When the (001) surface of Dy2CoGe2 (C2/m) (ending in Dy over Ge) is calculated with r2SCAN, the work function φ is 3.28 eV.

We ran r2SCAN on the Heusler UAu₂In(111) surface (Au termination above U) and found that its work function φ is 4.16 eV.